According to HSE06, a BaS2Zn(101) slab [Pnma] (top layer Zn, then Ba, from the bulk band edges) has an ionization energy of 5.3 eV.

According to HSE06, a CaO3Pt(130) slab [Cmcm] (top layer CaO, then 2 O, from the bulk band edges) has an ionization energy of 5.2 eV.

At the r2SCAN+rVV10 level, an AgInMg2Te4(110) slab [I-42m] (top layer Mg2Te2, then AgInTe2, from the bulk band edges) shows an ionization energy of 5.7 eV.

At the HSE06 level, a Cr2CuO4(101) slab [I41/amd] (top layer a half layer of Cr, then Cu, from the bulk band edges) shows an ionization energy of 5.4 eV.

At the r2SCAN level, the (110) surface of Mg3WN4 [Pmn21] (ending in Mg over N and Mg, from the bulk band edges) shows an ionization energy of 4.9 eV.

At the r2SCAN+rVV10 level, a CuGaSeTe(010) slab [Cc] (top layer GaTeSe, then Cu, from the bulk band edges) shows an ionization energy of 4.9 eV.

At the HSE06 level, the (001) surface of Sc2(SeO3)(SeO4)(TeO3) [P21/c] (ending in O over O, Se and Te, from the bulk band edges) shows an ionization energy of 8.5 eV.

At the HSE06 level, the (110) surface of Rb2NaMoF6 [Fm-3m] (ending in 2 F over Rb2NaMoF2, from the bulk band edges) shows an ionization energy of 5.6 eV.